Computed values

Zr$_3$Nb$_2$MoN$_6$ [P3m1, #156] / r²SCAN / volume: 11.2 Å³/atom
SiS [Cmc21], +3% biaxial strain in the (010) plane / rVV10 / density of states within about 0.2 eV of the Fermi level: 0.041 states/eV per atom / energy relative to the unstrained cell: 14.04 meV/atom / mean in-plane stress, positive in tension: 3.200 GPa